[DFT (PBE)] AuPt (P4/mmm): energy of mixing from Pt and Au in the Fm-3m structure = 83.97 meV/atom